Simulation summary

At the rev-vdW-DF2 level, Ge$_2$Bi$_2$S$_2$Te$_3$ in R3m (-1.6% biaxial strain in the (0001) plane) shows an average volume per atom of 28 Å^3/atom.

According to rMS-RPBEl, HfZr2Mg3 in I4/mmm has a D(E) averaged from about 0.4 eV below to about 0.4 eV above E$_F$ of 0.704 states/eV per atom.

According to GFN1-xTB (tight binding), MoTi$_4$N$_5$ in I4/mmm has a lowest optical phonon frequency at Γ (imaginary shown as negative) of -143.8 cm^-1.

At the DFT-r2SCAN level, Sc$_2$Rh$_4$Ag$_2$B in I4/mmm shows a D(E) averaged from about 0.2 eV below to about 0.2 eV above E$_F$ of 0.265 states/eV per atom.